{"formula": "wolframite-type InVO4", "sg": "P2/c", "case": "+3% biaxial strain in the (001) plane, other dimensions held", "xc": "BEEF-vdW", "strain energy [meV/atom]": 17.23, "direction-averaged in-plane stress σ_ip (positive for tension) [GPa]": 7.539}
{"formula": "SrMn2Sn2", "sg": "I4/mmm, tetragonal", "xc": "SCAN+rVV10", "mean density of states in a window of roughly ±0.2 eV centred on E_F [states/eV per atom]": 0.287, "maximum spin magnetic moment on a single atom [Bohr magnetons]": 3.998}
{"formula": "In2Al2P3As", "sg": "R3m, rhombohedral", "case": "+1.5% (0001) biaxial strain", "xc": "PBEsol", "remark": "without LO-TO splitting", "top zone-centre optical mode [cm-1]": 428}
{"formula": "CdMgZnSSe2", "sg": "Cc, monoclinic", "xc": "r2SCAN", "static dielectric constant": 8}
{"formula": "AgAlCl4", "sg": "I-4, tetragonal", "xc": "PBEsol", "polycrystalline shear modulus in the Voigt-Reuss-Hill approximation [GPa]": 3.24, "Hill Young's modulus E_H [GPa]": 8.30, "elastic tensor component C11 [GPa]": 8.93, "elastic tensor component C12 [GPa]": 2.87, "elastic tensor component C13 [GPa]": 6.38}
{"formula": "Ga3AlAs2Sb2", "sg": "P3m1, trigonal", "xc": "PET-MAD-S 1.6 (machine-learned potential)", "lowest q = 0 optical phonon frequency ν_opt (minus sign if imaginary) [cm-1]": 44.23}
{"formula": "WMoRu5Ir", "sg": "Amm2, orthorhombic", "xc": "PBEsol", "room-temperature resistivity [μΩ cm]": 19}
{"formula": "RhCuGa2", "sg": "I-4m2, tetragonal", "case": "lattice parameters set to CoCuGa2 values", "xc": "PBEsol", "remark": "without LO-TO splitting", "top zone-centre optical mode [cm-1]": 264}
{"formula": "MgHg3O4", "sg": "Cmcm", "xc": "rev-vdW-DF2", "CBM effective mass [mₑ]": 0.31}
{"formula": "Mg4SnGe", "sg": "P4/mmm, tetragonal", "xc": "PET-OMAD-S (machine-learned potential)", "polycrystalline shear modulus in the Voigt-Reuss-Hill approximation [GPa]": 28.27, "Hill Young's modulus E_H [GPa]": 70.04, "highest Γ-point phonon frequency of the simulation cell [cm-1]": 294.1, "formation energy referenced to the Fm-3m phases of Mg2Ge and Mg2Sn [meV/atom]": 14.24, "Poisson's ratio ν_H in the Hill approximation": 0.239, "v_L (polycrystal) [km/s]": 4.921}
{"formula": "YbOCl", "sg": "R-3m, rhombohedral", "case": "at 4 GPa", "xc": "r²SCAN+D3(BJ)", "mean density of states in a window of roughly ±0.2 eV centred on E_F [states/eV per atom]": 3.142}
{"formula": "V2In", "sg": "I4/mmm, tetragonal", "xc": "TM", "V/N [Å^3/atom]": 16}
{"formula": "Ta2Sn", "sg": "P63/mmc, hexagonal", "xc": "LDA", "mean density of states in a window of roughly ±0.2 eV centred on E_F [states/eV per atom]": 0.799}
{"formula": "K4ZnBiSb", "sg": "R3m, rhombohedral", "xc": "r2SCAN", "remark": "doubtful", "⟨ε_∞⟩": 5.009, "direction-averaged n(0)": 2.238}
{"formula": "CaNbB4", "sg": "P6/mmm, hexagonal", "xc": "PBEsol", "V/N [Å^3/atom]": 10}
{"formula": "LiLuSeTe", "sg": "P3m1, trigonal", "xc": "r2SCAN", "hole effective mass (harmonic mean over directions) [mₑ]": 0.353}